Al-terminated C2/m CuAl(001) roughened by 0.5 monolayer of its own atoms on random lattice sites, mean of 2 samples, cut with its top layer 0.22 Å above the next (Al) layer, termination variant 1, 146 Å² surface cell, cell with β = 125° by r²SCAN (remark: not checked against measurements; the bare face reconstructs in this cell) -> fraction of reflected electrons with conserved in-plane wavevector 0.27, interband reflection probability of electrons 0.60